First-principles data

r²SCAN+rVV10 run on triclinic Ca3At2I4 (P-1, triclinic) (remark: doubtful: it includes the strain energy of another functional's geometry) finished: alloy formation enthalpy from the P-3m1 parent compounds CaAt2 and CaI2 = 1.082 meV atom⁻¹